First-principles data

1. a 2-atom Rh cluster on monolayer MoSe2, lowest flat-lying form: r²SCAN+rVV10 shortest Rh-Rh distance within the cluster 2.97 Å, shortest distance to a surface Se atom 2.29 Å, net Bader charge on the cluster 0.09 e, net Hirshfeld spin moment on the cluster 1.4 μB, adhesion energy against the free cluster frozen in this shape (positive if bound) 4.44 eV
2. Pca2₁ HfO2 with 3.12% Sr on cation sites, compensated by vacancies on 1.56% of O sites, single-domain (001) epitaxial film at +3% in-plane biaxial strain, single Hf31SrO63 SQS, 1 ∥ long axis, 3 ∥ polarization defined relative to the fluorite phase: r²SCAN+rVV10 (remark: not checked against measurements) piezoelectric constant d33,f of a clamped film (along its normal) -9.91 pm/V
3. the gas-phase dissociative electron attachment e⁻ + TaCl4(dmae) → TaCl3(dmae) + Cl⁻, dmae: 2-dimethylaminoethoxo: r²SCAN-D4//ωB97X-D3(BJ) (remark: not checked against measurements) thermochemical threshold energy at 0 K 0.53 eV
4. unimolecular decomposition of PFCl2(g) to PFCl(g) and Cl(g): ωB97M-V//ωB97X-D3(BJ) (remark: not checked against measurements) bond dissociation energy at 0 K 3.53 eV